Computed values

ensemble Monte Carlo (on r2SCAN's valleys corrected by HSE06) predicts that ScInTe₃ (R3m) (bands: hse06, direction: fastest, kelvin: 300, field: 100, length: 50) has a longitudinal electron mobility (∥ E, Monte Carlo) of 110 cm²/(V s).
ensemble Monte Carlo (on r2SCAN's valleys corrected by HSE06, with an input set by hand) predicts that wolframite InNbO₄ (bands: hse06, direction: fastest, kelvin: 300, field: 300, length: 50, height: 0.6) (remark: with an input chosen by hand, with couplings borrowed from higher states) has a longitudinal electron mobility (∥ E, Monte Carlo) of 37 cm²/(V s).